{"compound": "SrPtSb(11-20) slab", "space_group": "No. 187", "system": "9.0 Å slab", "method": "PET-MAD-S 1.6 (machine-learned potential)", "surface energy [J/m^2]": 0.90}
{"compound": "MgAg8Sn2(110) slab", "space_group": "No. 12", "system": "11.8 Å slab", "method": "r²SCAN", "calculated band gap [eV]": 0.00}
{"compound": "B4P3As", "space_group": "P3m1", "system": "neutral P-on-B antisite (site 1 of 4), 32-atom cell, from the pure elements", "method": "PBEsol", "remark": "doubtful", "defect formation enthalpy ΔH_f [eV]": 2.96}
{"compound": "ordered Hf0.5Ti0.5N(100) slab", "space_group": "No. 12", "system": "4.6 Å slab", "method": "PBEsol", "mean density of states in a window of roughly ±0.2 eV centred on E_F [states/eV per atom]": 0.724}
{"compound": "NiCu2In", "space_group": "P4/mmm", "method": "LDA", "mean density of states in a window of roughly ±0.4 eV centred on E_F [states/eV per atom]": 0.449}
{"compound": "Sn3PtS8", "space_group": "No. 166", "system": "neutral Sn_S center (next to 1 Pt and 2 Sn), 24-atom supercell, referenced to the pure elements", "method": "MACE-MPA-0+D3(BJ) (machine-learned potential)", "defect formation enthalpy ΔH_f [eV]": 1.00}
{"compound": "YSc2N3", "space_group": "No. 164", "system": "neutral Sc_Y center, 24-atom supercell, referenced to the pure elements", "method": "PET-MAD-S 1.6 (machine-learned potential)", "defect formation enthalpy ΔH_f [eV]": -0.49}
{"compound": "Y2NbIr3", "space_group": "P63/mmc", "system": "Hf substituting for Nb, 1 in 6", "method": "PBEsol", "substitutional energy [eV]": -0.56}
{"compound": "K2CdSbH", "space_group": "P21/m", "system": "(100) surface, 14.1 Å film", "method": "HSE06", "separation of the film's two opposite outermost atomic planes [angstrom]": 12.52, "min. internuclear distance [angstrom]": 1.907}
{"compound": "Ta2WMn(110) slab", "space_group": "No. 225", "system": "8.8 Å slab", "method": "r²SCAN", "remark": "doubtful", "surface energy [J/m^2]": 2.68}
{"compound": "Rh5Pt2", "space_group": "No. 139", "system": "neutral Va_Rh center (site 3 of 3), calculated in a cell of 35 atoms", "method": "r²SCAN", "average outward relaxation of the first-neighbor shell around the defect [angstrom]": -0.030, "displacement d_max of the most displaced host atom [angstrom]": 0.055}
{"compound": "Pd4Cu3In2(010) slab", "space_group": "No. 12", "system": "8.1 Å slab", "method": "HSE06", "mean density of states in a window of roughly ±0.2 eV centred on E_F [states/eV per atom]": 0.291}
{"compound": "CoV", "space_group": "No. 221", "method": "rev-vdW-DF2", "magnetization M [μB per atom]": 0.92}
{"compound": "Fe4B3(001) slab", "space_group": "No. 15", "system": "11.1 Å slab", "method": "PBEsol", "WF [eV]": 4.64}
{"compound": "β-MoSi2", "space_group": "P6222", "system": "Br substituting for Si, 1 in 18", "method": "PET-MAD-S 1.6 (machine-learned potential)", "substitutional energy [eV]": 4.13}
{"compound": "YCd2BiO6", "space_group": "No. 146", "system": "neutral Va_Bi center, calculated in a cell of 40 atoms", "method": "BLYP", "remark": "doubtful", "calculated largest energy gap near the Fermi level [eV]": 0.708}
{"compound": "Ba2HfO4", "space_group": "I4/mmm", "method": "rVV10", "calculated band gap [eV]": 3.31}
{"compound": "Pd9CuIn2", "space_group": "No. 123", "system": "neutral Va_In center, 24-atom supercell, referenced to the pure elements", "method": "r²SCAN", "defect formation enthalpy ΔH_f [eV]": 3.31}
{"compound": "Sr2CuCrO3S", "space_group": "No. 129", "method": "HSE06", "volume [Å3/atom]": 14.7}
{"compound": "Y8Ge5Te", "space_group": "No. 82", "method": "HSE12s", "mean density of states in a window of roughly ±0.4 eV centred on E_F [states/eV per atom]": 0.633}
{"compound": "MgLaCu2(10-10) slab", "space_group": "No. 194", "system": "4.0 Å slab", "method": "HSE03", "remark": "doubtful: it includes the strain energy of another functional's geometry", "surface energy [J/m^2]": 1.20}
{"compound": "RbPt2Se3", "space_group": "No. 166", "system": "neutral Va_Se center, calculated in a cell of 24 atoms", "method": "DD-r²SCANH", "calculated largest energy gap near the Fermi level [eV]": 0.641, "calculated E_gap (HOMO-LUMO) [eV]": 0.641}
{"compound": "RbNa2TaSe4(100) slab", "space_group": "No. 121", "system": "7.5 Å slab", "method": "r²SCAN+D3(BJ)", "electron affinity [eV]": 3.54}
{"compound": "silver metaniobate", "space_group": "No. 14", "method": "HSE06", "calculated band gap [eV]": 3.12, "expt.": "AgNbO3 (perovskite): band gap 2.7 eV (approximate value)"}
{"compound": "TiRh6Al5", "space_group": "No. 65", "system": "neutral Va_Al center (site 1 of 3), 36-atom supercell, referenced to the pure elements", "method": "r²SCAN-L", "remark": "doubtful: it includes the strain energy of another functional's geometry", "defect formation enthalpy ΔH_f [eV]": 1.75}
{"compound": "Hf5Ru6Sn", "space_group": "No. 71", "system": "neutral B_i center, calculated in a cell of 24 atoms", "method": "PBEsol", "mean density of states in a window of roughly ±0.4 eV centred on E_F [states/eV per atom]": 0.334}
{"compound": "barium zinc oxide", "space_group": "No. 63", "system": "neutral Va_O center (site 2 of 2), calculated in a cell of 32 atoms", "method": "r²SCAN", "average outward relaxation of the first-neighbor shell around the defect [angstrom]": -0.199, "displacement d_max of the most displaced host atom [angstrom]": 0.236}
{"compound": "SrSi7P10", "space_group": "No. 1", "method": "PET-OMat-S+D3(BJ) (machine-learned potential)", "E_form [eV per atom]": -0.30}
{"compound": "NbVAl2", "space_group": "No. 123", "method": "HSE06", "mean density of states in a window of roughly ±0.4 eV centred on E_F [states/eV per atom]": 0.458}
{"compound": "La4GeP2Se", "space_group": "No. 2", "method": "PBEsol", "lattice parameter a [angstrom]": 8.513, "lattice parameter b [angstrom]": 8.540, "c [angstrom]": 8.545, "density [g/cc]": 5.793, "mean nearest-neighbour distance [angstrom]": 2.995, "average distance from Ge to its 6 nearest neighbors [angstrom]": 3.027}
{"compound": "YTaAl(100) slab", "space_group": "No. 129", "system": "6.1 Å slab", "method": "vdW-DF", "remark": "doubtful: it includes the strain energy of another functional's geometry", "surface energy [J/m^2]": 1.70}
{"compound": "Na2LaO6I", "space_group": "R-3", "system": "Ba substituting for La, 1 in 7", "method": "PBEsol", "total spin magnetic moment of the cell [Bohr magnetons]": 0.999, "maximum local spin moment [Bohr magnetons]": 0.037}